Calculated properties

We ran PBEsol on As2 Ba1 Ca1 Sr1 (Cmc21) and found that its transverse speed of sound in a polycrystal is 2.043 km/s and its elastic Debye temperature is 212.0 K.

When Mg3 S2 Te4 Zn3 (P3m1) is calculated with mBJ, the mean electron mass is 0.34 m_e.